Computed values

## IrLu5LaTe2 (space group Amm2, no. 38)
r2SCAN results
remark: doubtful: the cell and its end members may not have kept one structure
energy of mixing from La6IrTe2 and Lu6IrTe2 in the P-62m structure: 63.04 meV/atom